Formula; Space group; Case; measured; Theory; Result
rhombohedral TlNaO2; No. 166; under 1.5 GPa pressure; -; GGA-PBEsol; volume change -1.736 %
B1 ZnO; -; under 6 GPa pressure; ZnO (hexagonal, P63mc) at ambient pressure: band gap = 3.3 eV; HSE06@PBE; theoretical smallest valence-to-conduction band gap at the same k-point 4.094 eV